When electrons in (NH4)2NaAlF6 (Fm-3m) is calculated with HSE06 + spin-orbit coupling, the S at carrier concentration 1e+18 cm⁻³ and T = 600 K is -502 uV/K, the S at carrier concentration 1e+19 cm⁻³ and T = 600 K is -306 uV/K and the S at carrier concentration 1e+20 cm⁻³ and T = 600 K is -130 uV/K.